First-principles data

Formula  Case  Method  Remark  Result
supported Pt_6 cluster on bare α-Al2O3(0001)  lowest flat-lying form  r2SCAN+rVV10  the flat form may be barely stable, or a saddle; the flat form isn't level  minimum Pt–Pt distance within the cluster 2.49 Å; distance to the nearest surface O atom 2.11 Å; net atomic charge summed over the cluster, Bader method -0.71 e; cluster net spin magnetic moment from Hirshfeld analysis 1.8 μB; adhesion energy relative to the free cluster frozen in its supported geometry (positive = bound) 8.04 eV
a 4-atom Pt cluster on bare β-Si3N4(0001)  lowest heaped or upright form  r2SCAN+rVV10  the surface is metastable, as it has a lower form  minimum Pt–Pt distance within the cluster 2.53 Å; distance to the nearest surface N atom 2.01 Å; net atomic charge summed over the cluster, Bader method -0.89 e; cluster net spin magnetic moment from Hirshfeld analysis 1.7 μB; adhesion energy relative to the free cluster frozen in its supported geometry (positive = bound) 11.66 eV
4-atom Pt cluster on bare W-terminated WC(0001)  lowest heaped or upright form  r2SCAN+rVV10  -  minimum Pt–Pt distance within the cluster 2.59 Å; distance to the nearest surface W atom 2.57 Å; net atomic charge summed over the cluster, Bader method -2.31 e; cluster net spin magnetic moment from Hirshfeld analysis 0.0 μB; adhesion energy relative to the free cluster frozen in its supported geometry (positive = bound) 15.73 eV
Pt_4/θ-TaN(0001)-Ta (clean surface, Ta-terminated)  lowest heaped or upright form  PBEsol  -  minimum Pt–Pt distance within the cluster 2.58 Å; distance to the nearest surface Ta atom 2.56 Å; net atomic charge summed over the cluster, Bader method -2.68 e; cluster net spin magnetic moment from Hirshfeld analysis 0.0 μB; adhesion energy relative to the free cluster frozen in its supported geometry (positive = bound) 17.76 eV
a 6-atom Pt cluster on Pt(111)  lowest heaped or upright form  r2SCAN+rVV10  the program warned about an electronic state  minimum Pt–Pt distance within the cluster 2.52 Å; distance to the nearest surface Pt atom 2.56 Å; net atomic charge summed over the cluster, Bader method -0.10 e; cluster net spin magnetic moment from Hirshfeld analysis 0.0 μB; adhesion energy relative to the free cluster frozen in its supported geometry (positive = bound) 13.26 eV
Pt_3 on clean AlN(10-10)  lowest flat-lying form  r2SCAN+rVV10  -  minimum Pt–Pt distance within the cluster 2.59 Å; distance to the nearest surface N atom 2.05 Å; net atomic charge summed over the cluster, Bader method -1.15 e; cluster net spin magnetic moment from Hirshfeld analysis 1.5 μB; adhesion energy relative to the free cluster frozen in its supported geometry (positive = bound) 8.72 eV
Pt_3/β-Mo2N(001) (bare surface)  lowest heaped or upright form  PBEsol  -  minimum Pt–Pt distance within the cluster 2.45 Å; distance to the nearest surface N atom 2.02 Å; net atomic charge summed over the cluster, Bader method -1.13 e; cluster net spin magnetic moment from Hirshfeld analysis 0.0 μB; adhesion energy relative to the free cluster frozen in its supported geometry (positive = bound) 8.87 eV
Pt_4 on Si(111) terminated with 1 ML CH3, counted as one CH3 per top Si atom  lowest heaped or upright form  r2SCAN+rVV10  -  minimum Pt–Pt distance within the cluster 2.49 Å; distance to the nearest surface H atom 1.79 Å; net atomic charge summed over the cluster, Bader method -0.17 e; cluster net spin magnetic moment from Hirshfeld analysis 1.9 μB; adhesion energy relative to the free cluster frozen in its supported geometry (positive = bound) 2.03 eV
Pt cluster with 3 atoms on W(110)  lowest heaped or upright form  r2SCAN+rVV10  -  minimum Pt–Pt distance within the cluster 2.50 Å; distance to the nearest surface W atom 2.51 Å; net atomic charge summed over the cluster, Bader method -1.71 e; cluster net spin magnetic moment from Hirshfeld analysis 0.0 μB; adhesion energy relative to the free cluster frozen in its supported geometry (positive = bound) 11.42 eV
a 3-atom Pt cluster on Ag(111)  lowest flat-lying form  r2SCAN+rVV10  -  minimum Pt–Pt distance within the cluster 2.54 Å; distance to the nearest surface Ag atom 2.63 Å; net atomic charge summed over the cluster, Bader method -0.99 e; cluster net spin magnetic moment from Hirshfeld analysis 0.0 μB; adhesion energy relative to the free cluster frozen in its supported geometry (positive = bound) 8.04 eV
a 4-atom Pt cluster on TiN(111), with a full layer of NH in the places of the next N  lowest flat-lying form  r2SCAN+rVV10  an idealized termination  minimum Pt–Pt distance within the cluster 2.39 Å; distance to the nearest surface H atom 1.89 Å; net atomic charge summed over the cluster, Bader method -0.76 e; cluster net spin magnetic moment from Hirshfeld analysis 0.1 μB; adhesion energy relative to the free cluster frozen in its supported geometry (positive = bound) 3.10 eV
4-atom Pt cluster on clean W2N(001) in the tetragonal β-Mo2N structure type  lowest heaped or upright form  PBEsol  the surface is metastable, as it has a lower form  minimum Pt–Pt distance within the cluster 2.45 Å; distance to the nearest surface W atom 2.55 Å; net atomic charge summed over the cluster, Bader method -1.86 e; cluster net spin magnetic moment from Hirshfeld analysis 0.0 μB; adhesion energy relative to the free cluster frozen in its supported geometry (positive = bound) 12.61 eV
cluster of 5 Pt atoms on Ru(0001) precovered with 0.25 ML of O at hcp sites in a (2×2) pattern  lowest flat-lying form  r2SCAN+rVV10  the slab's magnetism may be an artefact  minimum Pt–Pt distance within the cluster 2.56 Å; distance to the nearest surface Ru atom 2.54 Å; net atomic charge summed over the cluster, Bader method -0.96 e; cluster net spin magnetic moment from Hirshfeld analysis 0.0 μB; adhesion energy relative to the free cluster frozen in its supported geometry (positive = bound) 14.31 eV
Pt4 cluster adsorbed on monolayer WS2  lowest heaped or upright form  r2SCAN+rVV10  -  minimum Pt–Pt distance within the cluster 2.55 Å; distance to the nearest surface S atom 2.18 Å; net atomic charge summed over the cluster, Bader method -0.04 e; cluster net spin magnetic moment from Hirshfeld analysis 1.7 μB; adhesion energy relative to the free cluster frozen in its supported geometry (positive = bound) 4.78 eV
Pt_3 on monolayer h-BN  lowest heaped or upright form  r2SCAN+rVV10  -  minimum Pt–Pt distance within the cluster 2.40 Å; distance to the nearest surface N atom 2.23 Å; net atomic charge summed over the cluster, Bader method -0.08 e; cluster net spin magnetic moment from Hirshfeld analysis 0.0 μB; adhesion energy relative to the free cluster frozen in its supported geometry (positive = bound) 2.00 eV
Pt cluster with 5 atoms on Ta(110)  lowest flat-lying form  r2SCAN+rVV10  -  minimum Pt–Pt distance within the cluster 2.79 Å; distance to the nearest surface Ta atom 2.54 Å; net atomic charge summed over the cluster, Bader method -4.54 e; cluster net spin magnetic moment from Hirshfeld analysis 0.0 μB; adhesion energy relative to the free cluster frozen in its supported geometry (positive = bound) 29.81 eV